Simulation summary

| Formula | Space group | Functional | Result |
|---|---|---|---|
| CaCu5O6 | P4_2/mmc | r2SCAN+U | cell volume per atom 11 Å³/atom |
| Ni3CoO4 | R-3m | HSE | total magnetic moment per atom 0.1 μ_B/atom |
| Be2TiO4 | C2/c | HSE | calculated minimum direct band gap 4.46 eV |
| Sr9LaNi5O20 | Cmmm | r²SCAN | heat of formation -2.3 eV per atom |
| Cs5Ca10Br2Cl2F21 | C2/m | r²SCAN | ρ_calc 3.79 g cm⁻³; E_hull (compound itself excluded from the hull) 33 meV/atom; cohesive energy per atom 4.93 eV per atom |
| Ni3Pd4Ga | Im-3m | GGA-PBEsol | G 40 GPa; Young's modulus (Y) 112 GPa |
| Ca2GaSnN3 | P-1 | r²SCAN | heat of formation -0.7 eV per atom |
| MgBeB4C4 | Cm | HSE | calculated minimum direct band gap 1.85 eV |
| La2ZrTi4N8 | I4/mmm | r²SCAN | ρ_calc 5.90 g cm⁻³; cohesive energy per atom 6.39 eV per atom; electronic DOS g(EF) 0.266 per eV per atom |
| beta-LiAsSe2 | - | r2SCAN+rVV10 | incompressibility 25 GPa |
| Ca2PbTe3 | P4/nmm | r2SCAN+rVV10 | total magnetic moment per atom 0.0 μ_B/atom |
| InMoO4(O2) | Imm2 | r2SCAN+rVV10 | heat of formation -1.5 eV per atom |